Computed values

silanol-terminated α-quartz SiO2(0001) slab (geminal SiOH: 9.7 nm⁻²), C atom (in C11H25HfN3; bonded to H, 2 C and Hf; one of 5 alike) of reacted HfCp(NMe2)3 (turned into C11H25HfN3 (with H2 from the slab, on O)), adsorption density 0.70 nm⁻² / HSE06 ΔSCF on r2SCAN+rVV10 geometries (remark: not checked against measurements; other products may be lower) / C 1s core-level shift with respect to C bound to H, 2 C and Hf in gas-phase CpHf(NMe2)3 1.05 eV